First-principles data

formula, case, method, remark, formation energy with Fermi level at valence band top (charge +2) [eV], formation energy with Fermi level at valence band top (charge +1) [eV], formation energy with Fermi level at valence band top (charge 0) [eV], formation energy with Fermi level at valence band top (charge -1) [eV], formation energy with Fermi level at valence band top (charge -2) [eV]
fluoborite (Mg3(BO3)F3), "V_O, in the growth that favours it most", r2SCAN with HSE06 band edges, further charges may be stable, -4.86, -1.47, 2.48, 9.42, 16.44